Simulation summary

Ni3ZnN (Pm-3m), face: (1 0 0), rich: N; r²SCAN; surface energy of the most stable (100) termination in the N-rich limit 1.11 J/m2; (100) work function (most stable termination, N-rich limit) 4.94 eV